Ti2N2O [Cc] was studied in GGA-PBEsol, where its static k value equals 53.8.
In experiments on Cu (Fm-3m), the mean surface energy is 1.65 J/m² (solid-vapour). The (110) surface of Cu [Fm-3m] (6.3 Å film) was studied in GGA-PBEsol, where its surface energy equals 1.87 J/m2.
The (0001) facet of Ti3Pb intermetallic [P63/mmc] (thickness t = 4.7 Å) was studied in GGA-PBEsol, where its E_vac − EF equals 4.23 eV.
Within GGA-PBE, the (100) facet of lithium thiophosphate [I-42m] (thickness t = 11.2 Å) is found to have a surface energy of 0.43 J/m2.
Ba2Sb [I4/mmm] was studied in PET-OMAD-S (machine-learned potential), where its formation enthalpy equals -0.86 eV/atom.
The (11-20) facet of FePt2Ni4 intermetallic [R-3m] (thickness t = 6.6 Å) was studied in GGA-PBE, where its mean nearest-neighbour (NN) spacing equals 2.461 angstrom, its film thickness (nucleus to nucleus) equals 5.432 angstrom and its shortest interatomic distance equals 2.337 angstrom.
The (11-20) surface of Ru2Ni [P-3m1] (6.6 Å film) was studied in GGA-PBE, where its DOS within ~0.2 eV of EF equals 1.421 states/eV per atom.
Within HSE03, a sheet of GaNbS2Se2 [Pm] (2 ML) (remark: doubtful) is found to have an ionization potential of 5.55 eV.